DFT results

Formula  Space group  Case  Functional  Remark  WF [eV]
KTbS2 (11-20) surface  R-3m  8.0 Å thick layer  DFT-PBEsol  doubtful: the run may have ended in a false, metastable or unconverged electronic or spin state  3.54
SrRhGa3 (100) surface  I4mm  8.7 Å thick layer  DFT-PBEsol  -  3.36
Sc3Pd2In3 (10-10) surface  P-62m  6.4 Å thick layer  DFT-HSE06  -  3.73
Ti2Pt2In  -  (100) surface slab, with a thickness of about 7 Å, orientation given in the ordered crystal's own axes  DFT-HSE06  -  4.11